| formula | symmetry | case | theory | remark | result |
|---|---|---|---|---|---|
| rock-salt MgSe | Fm-3m | V substituting for Mg, 1 in 16 | r2SCAN meta-GGA | - | cell parameter a 5.456 angstrom; average distance from the dopant site to its 6 nearest neighbors 2.700 angstrom; relative change in volume per atom -0.456 % |
| Li2Ba2ThS5 | C2/m | - | HSE06 hybrid DFT | - | cell parameter a 13.73 angstrom; lattice parameter b 4.214 angstrom; c-axis length 9.768 angstrom; theoretical density 4.518 g/cm3; average nearest-neighbour interatomic distance 2.596 angstrom; conventional unit cell angle β 117.7 deg |
| Mg₄NiCu₂ | R3̄m, no. 166 | - | r2SCAN meta-GGA | - | cell parameter a 4.355 angstrom; c-axis length 21.18 angstrom; theoretical density 4.052 g/cm3; average nearest-neighbour interatomic distance 2.618 angstrom; separation of the closest pair of atoms 2.568 angstrom |
| SnGe2SiO8 | Cmmm | - | r2SCAN meta-GGA | - | cell parameter a 6.218 angstrom; lattice parameter b 6.336 angstrom; c-axis length 5.847 angstrom |
| MgHgSeTe | Pmm2, no. 25 | phosphorus-for-tellurium substitution (PTe), dopant: P, 25% | DFT (PBEsol) | - | cell parameter a 4.370 angstrom; lattice parameter b 4.269 angstrom; c-axis length 6.278 angstrom; average distance from the dopant site to its 4 nearest neighbors 2.487 angstrom; relative change in volume per atom -4.309 % |
| In₅AlP₆ | C2, no. 5 | - | r2SCAN meta-GGA | - | cell parameter a 13.03 angstrom; lattice parameter b 5.832 angstrom; c-axis length 8.245 angstrom |
| HfTiGe | P4/nmm, no. 129 | zirconium-for-hafnium substitution (ZrHf), 1-in-8 replacement | r2SCAN meta-GGA | - | cell parameter a 3.801 angstrom; c-axis length 7.356 angstrom; average distance from the dopant site to its 5 nearest neighbors 2.791 angstrom; relative change in volume per atom 0.341 % |
| SrCa8Mg4 | I4/mmm | - | r2SCAN meta-GGA | - | cell parameter a 11.96 angstrom; c-axis length 6.813 angstrom |
| CrGaAl2 | I4/mmm | Ti substituting for Cr, 1 in 8 | r2SCAN meta-GGA | - | cell parameter a 3.788 angstrom; c-axis length 8.219 angstrom; average distance from the dopant site to its 12 nearest neighbors 2.776 angstrom; relative change in volume per atom 0.780 % |
| CsCu3SSe | Cm | - | r2SCAN meta-GGA | - | cell parameter a 9.203 angstrom; lattice parameter b 5.325 angstrom; c-axis length 6.965 angstrom; theoretical density 4.228 g/cm3; average nearest-neighbour interatomic distance 2.415 angstrom; average bond length from Se to its 3 closest atoms 2.286 angstrom |
| PtB | R3̄m, no. 166 | chlorine-for-boron substitution (ClB), 1-in-14 replacement | r2SCAN meta-GGA | - | cell parameter a 3.205 angstrom; c-axis length 16.86 angstrom; average distance from the dopant site to its 7 nearest neighbors 2.637 angstrom; relative change in volume per atom 7.503 % |
| La₄Ag₂O | I4/mmm, no. 139 | - | r2SCAN meta-GGA | - | cell parameter a 5.028 angstrom; c-axis length 15.27 angstrom |
| La₄RuZn₃ | Fmmm, no. 69 | - | r2SCAN meta-GGA | doubtful: the differences between the cells may be largely numerical noise or rounding | cell parameter a 7.364 angstrom; lattice parameter b 7.371 angstrom; c-axis length 14.90 angstrom |
| AgSn₄Sb₅ | I4/mmm, no. 139 | - | r2SCAN meta-GGA | - | cell parameter a 4.295 angstrom; c-axis length 30.19 angstrom; theoretical density 7.105 g/cm3; average nearest-neighbour interatomic distance 2.982 angstrom; separation of the closest pair of atoms 2.874 angstrom |
| La₂MnIr₃Si₄ | C222, no. 21 | germanium-for-silicon substitution (GeSi) (site 3 of 3), 1-in-12 replacement | DFT (PBEsol) | - | cell parameter a 5.870 angstrom; lattice parameter b 5.872 angstrom; c-axis length 10.04 angstrom; average distance from the dopant site to its 5 nearest neighbors 2.506 angstrom; relative change in volume per atom 0.564 % |
| Zr4C2TeSe | P-6m2 | Sn substituting for Zr (site 1 of 2), 1 in 16 | r2SCAN meta-GGA | - | cell parameter a 3.532 angstrom; c-axis length 13.05 angstrom; average distance from the dopant site to its 3 nearest neighbors 2.408 angstrom; relative change in volume per atom 1.516 % |